Y2MgPt3Si4 in P-4m2 by r2SCAN meta-GGA -> permittivity at 633 nm (ε1) 1.4, permittivity at 633 nm (ε2) 13
americium phosphide (AmP) in Fm-3m, #225 by r2SCAN meta-GGA -> permittivity at 633 nm (ε1) 2.7, permittivity at 633 nm (ε2) 9.0
Ba2SrPd in Immm, #71 by r²SCAN+rVV10 -> permittivity at 633 nm (ε1) -3.8, permittivity at 633 nm (ε2) 8.6
Ta2GaC in R-3m, #166 by r2SCAN meta-GGA -> permittivity at 633 nm (ε1) 2.3, permittivity at 633 nm (ε2) 17
LaScMgGa in F-43m, #216 by r2SCAN meta-GGA -> permittivity at 633 nm (ε1) -0.01, permittivity at 633 nm (ε2) 27
Mg3Ni2Ga3 in Cmcm, #63 by r2SCAN meta-GGA -> permittivity at 633 nm (ε1) -11, permittivity at 633 nm (ε2) 15
HfCo5B2 in Immm, #71 by r2SCAN meta-GGA -> permittivity at 633 nm (ε1) -0.39, permittivity at 633 nm (ε2) 24
ScNiAl3 in P2_1/m, #11 by r2SCAN meta-GGA -> permittivity at 633 nm (ε1) -1.3, permittivity at 633 nm (ε2) 21
Ba2PtAg2 in C2/m, #12 by r2SCAN meta-GGA -> permittivity at 633 nm (ε1) 1.2, permittivity at 633 nm (ε2) 12
ThRu3C in Pm-3m, #221 by r2SCAN meta-GGA -> permittivity at 633 nm (ε1) 10, permittivity at 633 nm (ε2) 17
CaPd2Sb2 in P4/nmm, #129 by r2SCAN meta-GGA -> permittivity at 633 nm (ε1) -7.1, permittivity at 633 nm (ε2) 7.7
Ni2Zn2Al in Imma, #74 by r2SCAN meta-GGA -> permittivity at 633 nm (ε1) -5.2, permittivity at 633 nm (ε2) 11